r2SCAN run on a-InGaZnO4 obtained at a quenching rate of 3 K ps⁻¹, O atom (bonded to 2 In, 1 Ga and 1 Zn; 2.53 Å from the defect) at an O vacancy (charge 0; the missing O was bonded to 1 In, 1 Ga and 2 Zn; nearest metals In at 1.5 Å, Ga at 1.8 Å, Zn at 2.2 Å, Zn at 2.7 Å and Ga at 3.5 Å) (remark: such values missed their lab check; a learned potential made the glass; includes a lasting rearrangement of the glass) finished: ¹⁷O quadrupolar coupling constant C_Q = -2.67 MHz, asymmetry ηQ of the quadrupole coupling tensor = 0.63